DFT results

scalar-relativistic r²SCAN predicts that the Ar–Ar pair (neutral atoms, isolated) (lowest-energy state found, with respect to the isolated atoms) (remark: this method missed its lab check on noble gases' repulsion below 80 eV) has an interaction energy at a separation of 0.45 Å of 1032.3 eV, an interaction energy at a separation of 0.5 Å of 782.1 eV, an interaction energy at a separation of 0.6 Å of 483.2 eV, an interaction energy at a separation of 0.7 Å of 321.7 eV, an interaction energy at a separation of 0.8 Å of 215.8 eV and an interaction energy at a separation of 0.9 Å of 142.8 eV.
HSE06 at r²SCAN's lattice predicts that the fluorine–hydrogen complex (F_O–H_i) in α-Al2O3 (space group R-3c) (charge -2, C1 symmetry, local vibrational mode: the 3rd highest of 3, a bend or wag of H across its bonds to Al and Al) has a harmonic mode frequency ω (80-site supercell, Brillouin zone sampled at one point) of 990 1/cm.
optB88-vdW//rev-vdW-DF2 gives the reaction (Cp)* → cyclo[CCHCHCHCH]* + H* on Ru(0001) (remark: the same calculation in rev-vdW-DF2 missed its lab check) a forward barrier Ea,fwd, referenced to the adsorbed reactant of 0.95 eV.
scalar-relativistic CCSD(T) predicts that the isolated neutral Nb–W diatomic system (lowest-energy state found, with respect to the isolated atoms) (remark: not checked against measurements) has an interaction energy at a separation of 0.4 Å of 6985.5 eV, an interaction energy at a separation of 0.45 Å of 4895.4 eV, an interaction energy at a separation of 0.5 Å of 3445.4 eV, an interaction energy at a separation of 0.6 Å of 1813.0 eV, an interaction energy at a separation of 0.7 Å of 1031.6 eV and an interaction energy at a separation of 0.8 Å of 607.2 eV.
r²SCAN+rVV10 predicts that tricarbonyl(cycloheptatriene)molybdenum adsorbed on amorphous SiO2 with 4.1 OH/nm² (A = 1.45 nm² per cell) (remark: not checked against measurements; one patch of a glass that a learned potential made; the slab has a lower form) has a molecular adsorption energy, E(surface + molecule) − E(surface) − E(molecule) of -1.15 eV.
RPBE-D3//r²SCAN+rVV10 gives ZrCl4 adsorbed on fluorinated bixbyite In2O3(111), with 3.4 bridging F per nm² (coverage 0.56 per nm², intact) (remark: not checked against measurements; a bond of the surface opens) a binding energy to the surface (negative if bound) of -1.76 eV.
transition-state theory on rev-vdW-DF2//r²SCAN+rVV10 gives the reaction HfI4 → HfI3* + I* at a full inhibitor layer of acetylacetone (enol) (bound by Hacac → C5H7O2* + ½ H2; 2.7 per nm²), less one molecule per cell, on W(110) (clean surface) (1.48 nm² supercell, gas pressure 10 Pa) (remark: not checked against measurements; the product can fall back, so it assumes a further step that takes 1 s; with estimated vibrations) a log10(net TOF / s⁻¹) at 150 °C, without competing reactions of -6.5, a log10(net TOF / s⁻¹) at 250 °C, without competing reactions of -5.1 and a log10(net TOF / s⁻¹) at 350 °C, without competing reactions of -4.1.
r2SCAN gives an oxygen divacancy (Va_O–Va_O) in ordered Hf0.5Zr0.5O2 (space group Pc) (polar o-phase, Hf/Zr on alternating (001) planes, q = -2, first O site: 2 × Hf at 2.04–2.13 Å, 1 × Zr at 2.17 Å, second O site: 2 × Hf at 2.13–2.25 Å, 2 × Zr at 2.13–2.26 Å) (remark: such values missed their lab check, which had only other elements) an initial-state Zr 3d core-level binding energy shift relative to the pristine crystal for an atom 2.1 Å from the defect center of -1.07 eV, an initial-state Zr 3d core-level binding energy shift relative to the pristine crystal for an atom 2.5 Å from the defect center of -1.18 eV and an initial-state Zr 3d core-level binding energy shift relative to the pristine crystal for an atom 3.2 Å from the defect center of -0.73 eV.
r²SCAN-D4//ωB97X-D3(BJ) predicts that dissociative attachment of a free electron to an isolated SiO molecule producing Si and O⁻ (remark: not checked against measurements) has a minimum energy thermochemically required for the reaction at 0 K of 6.55 eV.
scalar-relativistic ωB97M-V predicts that an isolated pair of neutral He and Tl atoms (lowest electronic state found, relative to the separate atoms) (remark: not checked against measurements) has an interaction energy at a separation of 0.1 Å of 9837.8 eV, an interaction energy at a separation of 0.125 Å of 6696.1 eV, an interaction energy at a separation of 0.15 Å of 4760.2 eV, an interaction energy at a separation of 0.2 Å of 2645.8 eV, an interaction energy at a separation of 0.25 Å of 1634.5 eV and an interaction energy at a separation of 0.3 Å of 1085.2 eV.
PBEsol + Landauer transport gives the Σ51 (117)[1-10] symmetric tilt grain boundary in fcc Ir (remark: the same calculation in r2SCAN missed its lab check) an area-normalized resistance of 0.591 fΩ m², a 1 − T̄ (T̄ = mean electron transmission probability) of 54.8 % and a conductance per area from the Landauer formula of 0.9265 ×10¹⁵ S/m².
HSE06 on r²SCAN geometries gives a Zn atom (bonded to 4 O; 3.74 Å from the defect) at an O vacancy holding one H (charge -1; as H on metal; the missing O was bonded to 1 In and 3 Zn; nearest metals Zn at 1.5 Å, Zn at 1.8 Å, In at 2.0 Å, Zn at 2.5 Å and Zn at 3.1 Å) in amorphous In-Zn oxide (In:Zn = 1:3) (remark: such values missed their lab check; a learned potential made the glass; it may ionize in a larger cell; metals trap two of the electrons, and in HSE06 such forms are almost never as stable as charge +1) a C_Q(⁶⁷Zn) of -23.2 MHz.
HSE06-D3(BJ)//r²SCAN+rVV10 predicts that the etch step (*Ge)2(*SiH)SiF + HF(g) + H2O(g) → (*Ge)(*SiH)SiF2 + *GeH + H2O(g) (HF breaking the Si-Ge back bond, with H2O as the proton's relay; Ge in place of two of the site's Si neighbours) on Si(100)-(2×1), with one H on each dimer atom (1.18 nm² cell) (remark: r2SCAN+rVV10 missed its lab check on barriers; a higher saddle may lie on the way; the saddle covers only a later part of the step; the saddle covers only part of the step) has a barrier for the reverse step, starting from the adsorbed products of 1.24 eV.
HSE06 on r²SCAN geometries predicts that an In atom (bonded to 6 O; 3.05 Å from the defect) at interstitial H (charge +1; as a hydroxyl; nearest metals In at 2.5 Å, In at 2.5 Å, In at 3.0 Å, In at 3.0 Å and In at 3.0 Å) in amorphous In-Ga-Zn oxide (In:Ga:Zn = 5:1:3) (remark: such values missed their lab check, which had only other elements; a learned potential made the glass) has a QCC C_Q for In-115 of -219 MHz.
PBE0-D3(BJ) gives the gas-phase reaction Ga(NMe2)(OiPr)2 → Ga(OiPr)2 + NMe2 (remark: not checked against measurements) a bond dissociation enthalpy at 298 K of 287.1 kJ/mol and an entropy of reaction at 298 K and 1 bar of 186 J/(mol K).
PBEsol predicts that Al-for-Ir substitution at the CSL interface of IrAl(110) and WC-type TaN(0001) (Ta-terminated) (TaN strained -0.4% and -4.2% to fit a 9:16 surface-cell match at 5.9°, antisite density one per 1.14 nm²) (remark: not checked against measurements; an idealized interface, with no sites tried inside the TaN) has a segregation energy at the most stable site, relative to a substitutional site in bulk IrAl (negative = favorable segregation) of -0.58 eV.